Simulation summary

LaRhGe [C2/m], (001) facet, 10.4-Å-thick slab; PET-MAD-S 1.6 (machine-learned potential); surface energy per unit area 0.83 J m-2
Sr₂Cu₂HfSe₅ [C2/m], (010) facet, 8.0-Å-thick slab; r2SCAN+SOC (remark: doubtful: it includes the strain energy of another functional's geometry); surface energy per unit area 0.51 J m-2
Pt2Pd7 [P-31m], (11-20) surface, 4.8 Å film; EAM (force field); surface energy per unit area 1.88 J m-2
TaMoN [R3m], (11-20) surface, 4.4 Å film; rev-vdW-DF2 (remark: doubtful: it includes the strain energy of another functional's geometry); surface energy per unit area 2.86 J m-2
ZrNiGe [P6₃mc], (10-10) facet, 14.1-Å-thick slab; PET-OMat-S (machine-learned potential); surface energy per unit area 2.04 J m-2
AuNiBi₂ [P-3m1], (10-10) facet, 11.3-Å-thick slab; HSEsol+SOC (remark: doubtful: it includes the strain energy of another functional's geometry); surface energy per unit area 0.61 J m-2
CdHg₂S₃ [Cc], (010) facet, 18.6-Å-thick slab; Stillinger-Weber (force field); surface energy per unit area 0.79 J m-2
MoRhCo₂ [P3m1], (11-20) facet, 6.6-Å-thick slab; DFT-PBEsol; surface energy per unit area 2.75 J m-2